First-principles data

With the Bethe-Salpeter equation (on r²SCAN's bands, from G0W0's gap), we obtain for Ba2MgMoO6 [Fm-3m] (gap: G0W0) a computed E_opt (lowest bright exciton, QP gap from G0W0) of 3.46 eV.
With the Bethe-Salpeter equation (on r²SCAN's bands, from G0W0's gap), we obtain for cesium hexachloroplumbate(IV) (Cs2PbCl6) [Fm-3m] (gap: G0W0) a computed E_opt (lowest bright exciton, QP gap from G0W0) of 3.02 eV.